Computed values

Compound; Symmetry; System; Theory; Remark; Result
(101)-oriented CrIr surface; P4/mmm; slab thickness = 10.7 Å; PBEsol; doubtful; total magnetic moment per atom 0.15 μ_B/atom
TiV2; P63/mmc; -; PBEsol; -; ΔH_f 0.06 eV atom⁻¹
Ba4LaRu3O12; R-3m; substitutional molybdenum on the ruthenium site (site 1 of 2), 1-in-6 replacement; r2SCAN; not the ground state; substitution energy E_sub -3.24 eV
SnTe2; Pa-3; substitutional selenium on the tellurium site, 1-in-16 replacement; r2SCAN; doubtful: the average over energy may be far from the value at the Fermi level itself, and can even change the other way; density of states within about 0.4 eV of the Fermi energy 0.291 states/eV per atom
(100)-oriented Ca5LaN4 surface; C2/m; slab thickness = 22.7 Å; LDA; -; calculated energy band gap 0.00 eV
BaSr3Sn2Te6; P1; -; SOGGA; doubtful; hole effective mass (harmonic mean over directions) 0.694 m_e
CdAl2Te4; P-42m; neutral Al vacancy, 28-atom cell; PBEsol; -; "calculated largest energy gap near the Fermi level 0.503 eV; calculated E_LUMO − E_HOMO 0.000 eV"
La4FeCo3Sn4N4; I-42m; -; SOGGA; -; total magnetic moment per atom 0.21 μ_B/atom
Mg3TiNi4; P4/mmm; (110) surface, 8.4 Å film; HSE06; doubtful: it includes the strain energy of another functional's geometry; γ_surf 1.45 J m-2
CrPS4; C2/m; nanosheet, layer count 2; r²SCAN+rVV10; -; energy of cleavage 0.30 J m-2
Hf3Ti2W3C4; P3m1; neutral tungsten vacancy (site 3 of 3), supercell size: 48 atoms, reference: pure elements; r2SCAN; -; formation energy 1.66 eV
HfTi2Al4; I4/mmm; -; PBEsol; -; lowest ω_opt(Γ) (< 0 if imaginary) 99.54 cm^-1
Cu2InGa5P4S4; I-42m; -; SOGGA11; -; ΔH_f -0.35 eV atom⁻¹
(010)-oriented Ge2SeTe surface; Cm; slab thickness = 4.0 Å; HSE06; -; γ_surf 0.19 J m-2
Fe2Si; P4/mmm; substitutional cobalt on the iron site (next to 12 Fe and 2 Si), 1-in-16 replacement; r2SCAN; -; "density of states within about 0.4 eV of the Fermi energy 0.488 states/eV per atom; electron spin polarization in an energy window around E_F -35.14 %; total spin moment m_s of the cell 21.9 μB; highest spin magnetic moment among all atomic sites 2.879 μB"
Zr3TiTa4Ge4; Amm2; -; r2SCAN; -; "volumetric mass density 10.11 g/cm3; mean nearest-neighbor separation 2.755 Å; cell parameter a 5.454 Å; lattice constant b 5.453 Å; unit-cell parameter c 14.76 Å; average distance from Ti to its 5 nearest neighbors 2.783 Å"
Ti2WMoTe8; Pmm2; -; r2SCAN; -; density of states within about 0.4 eV of the Fermi energy 0.625 states/eV per atom
Mg4Pt2GaGe; -; (11-20) film, about 11 Å thick (on the ordered crystal's own axes); HSE06; doubtful; density of states within about 0.2 eV of the Fermi energy 0.306 states/eV per atom
Zn2ZrF8; C2/m; -; HSE06; -; calculated lowest direct bandgap 7.372 eV
PtSnSe; Pca21; -; PBEsol; -; "shear modulus (VRH average) 59.83 GPa; modulus of elasticity (Hill average) 154.4 GPa; Poisson's ratio (Voigt–Reuss–Hill average) 0.290; longitudinal wave speed c_L in a polycrystal 4.373 km/s; v_t (polycrystal) 2.378 km/s"
Hf2Ag5Au3; Amm2; -; PBEsol; doubtful: it relaxed to a cell whose proportions differ from the given one's by over 8%; ΔH_f -0.14 eV atom⁻¹
AlVO4; F-43m; substitutional germanium on the aluminum site, 12.5% Ge substitution; r2SCAN; -; "cell parameter a 7.964 Å; avg. dopant–NN distance (4 neighbors) 1.725 Å; per-atom volume change ΔV/V_0 0.528 %"
In6NP3As2; Cm; neutral indium vacancy (site 1 of 6), supercell size: 36 atoms, reference: pure elements; LDA; doubtful: it includes the strain energy of another functional's geometry; formation energy 2.68 eV
Sn3Ge7Si2; C2; neutral germanium vacancy (site 4 of 6), 36-atom supercell; HSE12s; -; density of states within about 0.4 eV of the Fermi energy 0.137 states/eV per atom